Calculated properties

r²SCAN+D4 run on ClGaTe (Pca2_1, no. 29) finished: barrier to sliding = 1.80 meV/Å²
r²SCAN+D4 run on Bi2S3 (R-3m, no. 166) finished: barrier to sliding = 1.68 meV/Å², barrier to sliding, at the harder gap if there are two = 1.68 meV/Å²
vdW-DF3-opt2 run on I2Pb2Te (R-3m, no. 166) finished: barrier to sliding = 1.59 meV/Å², barrier to sliding, at the harder gap if there are two = 1.59 meV/Å²
r²SCAN+rVV10 run on Br4KNbO (C2, no. 5) finished: barrier to sliding = 4.50 meV/Å²
vdW-DF3-opt2 run on BrScTe (Pmmn, no. 59) finished: barrier to sliding = 2.03 meV/Å², barrier to sliding, at the harder gap if there are two = 2.03 meV/Å²
r²SCAN+rVV10 run on AsGeSe (C2/m, no. 12) finished: barrier to sliding = 3.89 meV/Å², barrier to sliding, at the harder gap if there are two = 3.89 meV/Å²
r²SCAN+rVV10 run on PbFCl-type BiBrO finished: barrier to sliding = 8.22 meV/Å², barrier to sliding, at the harder gap if there are two = 8.22 meV/Å²
r²SCAN+rVV10 run on I2OTa (C2/m, no. 12) finished: barrier to sliding = 4.35 meV/Å², barrier to sliding, at the harder gap if there are two = 4.35 meV/Å²
r²SCAN+D4 run on CdI2-type HfS2 finished: barrier to sliding = 1.65 meV/Å², barrier to sliding, at the harder gap if there are two = 1.65 meV/Å²
r²SCAN+rVV10 run on ClOTl (R-3m, no. 166) finished: barrier to sliding = 1.21 meV/Å², barrier to sliding, at the harder gap if there are two = 1.21 meV/Å²
r²SCAN+rVV10 run on MoO3·H2O (P2_1, no. 4) finished: barrier to sliding = 26.85 meV/Å², barrier to sliding, at the harder gap if there are two = 26.85 meV/Å²
r²SCAN+rVV10 run on SiTeTh (Cmmm, no. 65) finished: barrier to sliding = 13.54 meV/Å², barrier to sliding, at the harder gap if there are two = 13.54 meV/Å²